DFT results

According to WC, Co7PtPd6 in P4/mmm, #123 has a magnetic moment of 1.11 μB/atom.

At the LAK level, PtCoCu2 in R3m, #160 shows a magnetic moment of 0.54 μB/atom.